First-principles data

[r2SCAN meta-GGA] GdTl (space group P4/mmm): magnetic moment = 0.00 μB per atom
[r2SCAN meta-GGA] Ca₂Pd₆As (space group C2/m): electrons per atom (filled shells, Pd 4d) = 9.4, band centre from the Fermi level (filled shells, Pd 4d) = -2.90 eV, electrons per atom (filled shells, As 4s) = 1.6, band centre from the Fermi level (filled shells, As 4s) = -12.22 eV, electrons per atom (filled shells, As 4p) = 3.6, band centre from the Fermi level (filled shells, As 4p) = -4.81 eV